DFT results

At the DD-r²SCANH level, a neutral Y(K) center in YKFr2Br6 (Fm-3m, #225) (calculated in a cell of 40 atoms) shows a theoretical largest energy gap near the Fermi level of 5.054 eV, a net magnetic moment of the simulation cell (spin only) of 2 μ_B and a largest local magnetic moment (spin contribution) of 0.783 μ_B.

According to r²SCAN50, a Bi(Nb) center (site 2 of 3) in Nb3TaN4 (Amm2, #38) (1 of 9 replaced) (remark: doubtful: the k-mesh, or the interpolation on it, may be too coarse) has a theoretical largest energy gap near the Fermi level of 1.396 eV and a theoretical energy gap between occupied and unoccupied states of 1.396 eV.